RPBE gives HfZrC2 (#123) a DFT (RPBE) adsorption energy for O* of 0.00 eV. RPBE gives MgAlSi (#62) (remark: −2.14 eV and −1.89 eV on other faces) a DFT (RPBE) adsorption energy for O* of -2.10 eV. RPBE predicts that a (010)-oriented TbY2Ni surface (#62) has a DFT (RPBE) adsorption energy for O* of -3.292 eV. RPBE gives a (010)-oriented Sm2Pd4Ga3 surface (#64) a DFT (RPBE) adsorption energy for O* of -2.14 eV, a DFT-RPBE OH adsorption energy of -1.90 eV and a DFT-RPBE adsorption energy of atomic oxygen minus that of OH of -0.24 eV. RPBE gives the (110) surface of Co2FeSi (Fm-3m) a DFT (RPBE) adsorption energy for O* of -0.067 eV. RPBE predicts that a (100)-oriented RbNpO3 surface (#221) has a DFT (RPBE) adsorption energy for O* of 3.18 eV, a DFT-RPBE NH adsorption energy of 3.11 eV and a DFT-RPBE adsorption energy of atomic oxygen minus that of NH of 0.07 eV. RPBE gives a (105)-oriented Th2AlC2 surface (#139) a DFT (RPBE) adsorption energy for O* of -3.21 eV. RPBE predicts that a (111)-oriented Fe2AlB2 MAB phase surface has a DFT (RPBE) adsorption energy for O* of -0.772 eV. RPBE gives a (211)-oriented SrPd4Te2 surface (#136) a DFT (RPBE) adsorption energy for O* of 1.122 eV, a DFT-RPBE OOH adsorption energy of 3.11 eV and a DFT-RPBE adsorption energy of atomic oxygen minus that of OOH of -1.99 eV.